KSbI4 (No. 12)
functional: r²SCAN+D3(BJ)
a: 13.85 Å
b-axis length: 4.446 Å
unit-cell edge length c: 8.618 Å
calculated density: 4.308 g/cm3
⟨d_NN⟩: 3.108 Å
conventional unit-cell parameter β: 103.8 °